Calculated properties

When a Si atom (bonded to 3 O at 1.62 to 1.64 Å and 1 Si at 2.43 Å; 1.3 Å from the defect's centre; 2.9 Å into the amorphous SiO2 from the interface) at an O vacancy (charge 0; 3.9 Å into the amorphous SiO2 from the interface) in a stack of SiO2/Si(001) (model 2) is calculated with HSE06 ΔSCF (remark: atoms' shifts narrowly missed their lab check; one small model of the interface; the frozen core made Si's shifts 12% too large in test molecules; includes this model's interface dipole), the Si 2p binding energy minus its mean over interior atoms of the silicon without the defect is 3.35 eV.